Simulation summary

Mn2Ga2Se5, atomically thin sheet, two monolayers stacked with a 180° twist, selenium above deeper-lying selenium by r2SCAN+rVV10 -> work function φ 4.1 eV
WSTe, sheet, two layers, parallel, S over Te by LDA (remark: doubtful) -> work function φ 3.1 eV
Co2AsTe2, sheet by r2SCAN+D3(BJ) -> work function φ 4.7 eV
Ni2AsSe2, atomically thin sheet, bilayer, parallel stacking, Se over Se by MVS -> work function φ 5.7 eV
NbSeTe, sheet, two layers, parallel, Se over a hollow by r2SCAN+rVV10 (remark: doubtful) -> work function φ 5.2 eV
Mn2SSe2, sheet, two layers, parallel, Se over Se by LDA -> work function φ 5.3 eV
InSb2Te4, sheet by optPBE-vdW -> work function φ 4.9 eV
cobalt(II) selenide, atomically thin sheet, 180°-twisted bilayer, Se-on-Co stacking by optB86b-vdW -> work function φ 4.6 eV
HfBiTe, sheet by r2SCAN+D3(BJ) -> work function φ 4.7 eV
Ti2PSe2, atomically thin sheet, 180°-twisted bilayer, Se-on-P stacking by LDA (remark: doubtful) -> work function φ 5.6 eV
In2O, sheet, two layers, turned 180°, In over In by r2SCAN+D4 -> work function φ 4.2 eV
PbSnSe2, atomically thin sheet, parallel bilayer, Pb-on-Sn stacking by r²SCAN (remark: doubtful) -> work function φ 5.4 eV
SnZnS2, atomically thin sheet, two monolayers stacked with a 180° twist, sulfur over hollow sites by r2SCAN+rVV10 (remark: doubtful) -> work function φ 3.3 eV
InSb2Se, atomically thin sheet, bilayer, parallel stacking, Sb over Sb by r2SCAN+D3(BJ) (remark: doubtful) -> work function φ 5.3 eV
nickel(II) telluride, atomically thin sheet, parallel bilayer, Te-on-Ni stacking by HSE06+D3(BJ) -> work function φ 5.0 eV
GeSb2Se4, sheet, two layers, turned 180°, Se over Ge by HSE06 (remark: doubtful: the k-mesh, or the interpolation on it, may be too coarse) -> work function φ 5.8 eV